Computed values

Within AM05, the yttrium nickel telluride Y2Ni2Te (space group P-6m2) (-2% (0001) biaxial strain) is found to have a calculated bandgap energy of 0.00 eV. Within GW (G₀W₀@HSE06), the scandium indium gallium nitride ScInGaN3 (space group P3m1) is found to have a calculated bandgap energy of 2.93 eV. the sodium indium iodide Na3InI6 (space group R-3) was studied in r²SCAN, where its calculated bandgap energy equals 2.02 eV. HfTiCN (space group P2/m) was studied in HSE, where its calculated bandgap energy equals 0.00 eV.